| crystal | functional | remark | thermochemical threshold energy at 0 K [eV] |
|---|---|---|---|
| dissociative attachment of a free electron to IrOBr4 (gas phase, products IrOBr3⁻ and Br) | r2SCAN-D4//ωB97X-D3(BJ) | not checked against measurements | -2.09 |